## bare (100) face of TiN vs. amorphous SiO₂ with 4.1 OH per nm², initial uptake of (1-ethyl-1,4-cyclohexadiene)(ethylbenzene)ruthenium after the inhibitor trimethoxy(propyl)silane (100 Pa; a full layer wherever it stays), precursor at 10 Pa
transition-state theory on r2SCAN+rVV10 (no better than guessing on published processes) results
remark: this method missed its lab check on sticking probabilities; first steps on ideal surfaces, not a film's selectivity; one patch of a glass that a learned potential made; the limits are for a further step that takes 1 s or no time; the reference surface relaxed to a lower form; the slab has a lower form; this approach missed its lab check on selectivity; uptake on SiO2 is rough; uptake on TiN(100) may be too low
lower bound of log10 of the TiN(100)-to-SiO₂ uptake-rate ratio at 150 °C: -26.5
lower bound of log10 of the TiN(100)-to-SiO₂ uptake-rate ratio at 250 °C: -6.6
lower bound of log10 of the TiN(100)-to-SiO₂ uptake-rate ratio at 350 °C: -5.7
log10 of the TiN(100)/SiO₂ uptake rate ratio, upper limit, at 150 °C: -22.1
log10 of the TiN(100)/SiO₂ uptake rate ratio, upper limit, at 250 °C: 0.6
log10 of the TiN(100)/SiO₂ uptake rate ratio, upper limit, at 350 °C: 1.9